Computed values

N bulk diffusion in Ta (bcc) / RPBE (remark: the same calculation in r2SCAN missed its lab check) / interstitial N migration barrier: 1.39 eV
indium gallium zinc oxide (space group P2/m, #10), vanadium substituting for gallium, Ga and Zn ordered in rows, charge 0, spin 1, about Cs symmetry, nucleus: V with 5 O at 1.89 to 2.14 Å, part of the defect and with the most spin / HSE06 (remark: not checked against measurements) / quadrupole coupling constant e²qQ/h for ⁵¹V: 7.87 MHz / η_EFG: 0.25
monoclinic HfO2 (space group P21/c), Ca on Hf's site next to Si on Hf's site, charge -1, spin 1/2, about C1 symmetry, nucleus: Hf with 7 O at 2.02 to 2.33 Å, 3.54 Å from the atom with the most spin / r²SCAN on HSE06 geometries (remark: this charge is never the stable one; the isotropic part lacks core polarization) / A_iso(¹⁷⁷Hf): -11.2 MHz / ¹⁷⁷Hf anisotropic hyperfine parameter b (A∥ = a + 2b): 0.65 MHz
Ni(100) with adsorbed O3 and no other surface species or termination layer, not dissociated, surface concentration 1.04E14 cm-2 / vdW-DF2 (remark: the same calculation in r2SCAN+rVV10 missed its lab check; at best metastable, as a reacted form is lower in r2SCAN+rVV10) / adsorption energy (negative if bound): -3.80 eV